Calculated properties

formula, symmetry, system, method, remark, result
telluronevskite (Bi3TeSe2), -, -, Boltzmann equation in r2SCAN+rVV10, -, "Wigner coherence term as a fraction of the total lattice thermal conductivity at 300 K (r2SCAN, Boltzmann transport) 9.61 %; average frequency-normalised phonon broadening at 300 K at the r2SCAN level 3.3 %"
Ga8Se, "I4/mmm, #139", start: r²SCAN, G0W0@r2SCAN, -, quasiparticle residue ZF at the Fermi surface in G₀W₀ starting from r2SCAN 0.75; band narrowing at EF from r2SCAN to G0W0 1 %; G0W0 occupied bandwidth (r2SCAN starting point) 10.50 eV
CaCd2ZnSe4, I-4, -, r2SCAN+rVV10, -, E_form -1.03 eV atom⁻¹
CuTaO3, "C2/m, #12", "temperature: 300, bands: hse06, carriers: electrons, doping: 19", "AMSET without the carriers' screening of phonons (r2SCAN's bands fitted to HSE06's, with spin-orbit coupling)", -, POP share of the total electron scattering rate at 300 K (pure crystal) 53 %; polar optical phonon scattering rate of electrons in the pure crystal at 300 K 84.3 per ps; AMSET-predicted Seebeck coefficient α at 300 K for 10¹⁹ cm⁻³ electron doping -508 μV/K
YCrO4F, C2/m, -, r²SCAN, -, shear modulus μ 28 GPa; modulus of elasticity in tension 75 GPa
MnFeB, "C2/m, #12", -, r²SCAN, -, K0 181 GPa
Bi3TaO7, "P-1, #2", -, DD-RSH-CAM with spin-orbit coupling, -, calculated VBM–CBM gap 3.84 eV
Hf3GeC, "Cmcm, #63", -, "the Boltzmann equation for a metal (on r2SCAN's electron-phonon coupling, with PBEsol's spin-orbit correction)", -, "electronic mean free path ℓ at T = 300 K from r²SCAN, with any spin–orbit coupling correction included 5.4 nm; ρph(300 K) from r2SCAN with any SOC correction 29.37 μΩ cm; r2SCAN resistivity of a square wire of width 8 nm at 300 K, including any spin-orbit correction 24.8 μΩ cm; Drude relaxation time at 300 K (r2SCAN, with any spin-orbit correction) 10.3 fs; ratio of the largest to the smallest principal resistivity 2.66; minimum eigenvalue of the electron-phonon resistivity tensor ρe-ph at 300 K 17.21 μΩ cm"
MgCdTeSe, R3m, -, a fit to the RPA's screening (on r2SCAN's bands), -, reciprocal screening length 1.13 Å⁻¹
mercury indium sulfide, "Fd-3m, #227", -, r²SCAN, -, shear modulus μ 23 GPa; modulus of elasticity in tension 62 GPa
Zr5Pb3, P63/mcm, (11-22) surface, r²SCAN, -, surface energy γ 1.38 J m⁻²
La2ZrS5 (011) surface, "Pnma, #62", -, r²SCAN, -, surface energy γ 0.60 J m⁻²
SrZn2N2, P-3m1, -, ensemble Monte Carlo (on r2SCAN's valleys corrected by HSE06), -, drop in electron drift velocity from its peak to its value at twice the peak field 39 %; peak drift velocity vp of electrons 2.77 10⁷ cm/s; electric field to reach 90% of the maximum electron drift velocity 80 kV/cm; electron drift mobility in the field direction from Monte Carlo simulation 1000 cm²/Vs; electron peak-velocity field 110 kV/cm; average electron energy at 100 kV/cm 0.280 eV
Bi2Si3O9, "P6_3/m, #176", -, r²SCAN, -, volume per atom 13.8 Å³/atom
MgZnS2, P-4m2, -, "r2SCAN, from the elastic constants", -, polycrystalline longitudinal sound velocity 5.85 km/s; polycrystalline shear wave velocity vs 2.96 km/s; Debye temperature θD calculated from elastic constants 353 K
YPb3, Pm-3m, -, r2SCAN+rVV10, -, shear modulus μ 9 GPa; modulus of elasticity in tension 27 GPa
MgGe2O3, "Pnma, #62", -, r²SCAN, -, mass per unit volume 4.43 g cm⁻³; energy above the lowest-energy combination of other phases 240 meV atom⁻¹; crystal binding energy relative to isolated atoms 4.69 eV atom⁻¹
Pd4Si, "Cmmm, #65", -, r²SCAN, -, "transport spin polarization (negative if minority spins dominate) 0.00 %; lowest plasma frequency ωp along any direction 4.62 eV; largest plasma energy ħω_p along any direction 6.08 eV; product of bulk resistivity and electron mean free path 12.1 10⁻¹⁶ Ω m²; resistivity × electron MFP, best axis 10.0 10⁻¹⁶ Ω m²; resistivity times electron mean free path along the axis where the product is largest 16.7 10⁻¹⁶ Ω m²"
V2B, I4/mcm, -, "r2SCAN, intrinsic part, bands filled at 300 K", two meshes differ by 31, r2SCAN spin Hall conductivity with spin polarization parallel to the spin current 37 ħ/e S/cm
Li4Co3Fe3Sb2O16, P1, -, r2SCAN+U+rVV10, -, K0 153 GPa
wolframite-type indium tantalate, -, -, G0W0 with the Bethe-Salpeter equation (from r2SCAN), "estimated for the indirect exciton, with the direct one at 5.25 eV", calculated G0W0+BSE optical gap 5.05 eV
ThHg6 (112) surface, "P4/mmm, #123", -, r²SCAN, -, workfunction 3.87 eV
YMnIr, "Imma, #74", -, r²SCAN, -, highest magnetic moment on any atom 3.53 μB; magnetic polarization J 0.00 T; abs((N_↑ − N_↓)/(N_↑ + N_↓)) at EF 0.00 %; E(lowest non-FM order) − E(FM) -131 meV per magnetic atom
Bi2Mg4O9, P-3c1, -, Boltzmann equation in r2SCAN, -, "Wigner coherence term as a fraction of the total lattice thermal conductivity at 300 K (r2SCAN, Boltzmann transport) 4.83 %; κph anisotropy ratio (max/min, 300 K, r2SCAN-BTE) 1.21; lattice thermal conductivity along the least conductive direction at 300 K (BTE, r2SCAN) 7.49 W/m-K; average phonon linewidth-to-frequency ratio at 300 K from the Boltzmann transport equation with r2SCAN 1.33 %; isotropic average of the lattice thermal conductivity at 300 K at the r2SCAN level 8.02 W/m-K"
Nb2NiSi2 (20-1) surface, "C2/m, #12", spin-paired calculation, r²SCAN, -, workfunction 4.51 eV
AgZnInSe3, "I-42d, #122", -, HSE, -, "calculated smallest direct band-gap energy Eg,dir 1.27 eV"
CrSb2S4Br, "C2/m, #12", -, r²SCAN, -, shear modulus μ 19 GPa; modulus of elasticity in tension 46 GPa
Ca3UN4, "I4/mmm, #139", -, HSE, -, "calculated smallest direct band-gap energy Eg,dir 2.61 eV"
Mg3MoN4, "Pmn2_1, #31", -, r²SCAN, -, volume per atom 12.8 Å³/atom
Nb3O (10-10) surface, "R-3c, #167", -, r²SCAN, -, workfunction 3.55 eV
Tm2GeTe, "R-3m, #166", -, r2SCAN+rVV10, -, shear modulus μ 48 GPa; modulus of elasticity in tension 116 GPa
Mg3SeS2, Cc, -, r2SCAN+rVV10, -, mass per unit volume 2.54 g cm⁻³; energy above the lowest-energy combination of other phases 48 meV atom⁻¹; crystal binding energy relative to isolated atoms 3.95 eV atom⁻¹